PET-OMat-S (machine-learned potential) gives triclinic S2Se4Sn3 (P-1, triclinic) (remark: doubtful: it includes the strain energy of another functional's geometry) an energy of mixing from SnS2 and SnSe2 in the P-3m1 structure of 3.289 meV/atom. PBE+D3(BJ) predicts that Sn3Se5S (R3) has an energy of mixing from SnS2 and SnSe2 in the P-3m1 structure of 3.036 meV/atom and a hole mass (harmonic mean over directions) of 0.571 m_e.